Within DFT (r2SCAN), a Zn atom (bonded to 4 O; 2.70 Å from the defect) at interstitial H (charge -1; as H on metal; nearest metals Zn at 1.7 Å, In at 1.9 Å, Zn at 2.7 Å, In at 2.9 Å and Ga at 3.3 Å) in amorphous InGaZnO₄ (remark: not checked against measurements; a learned potential made the glass; usually not the lowest form at this charge; includes a lasting rearrangement of the glass; without the cell's charged background, about 0.2 eV higher per unit of positive charge; with the core hole its sign may differ) is found to have an initial-state chemical shift of the Zn 1s binding energy from its mean in the defect-free film of 0.31 eV and an initial-state Zn 1s core-level binding energy shift relative to the same atom in the defect-free structure of -0.15 eV.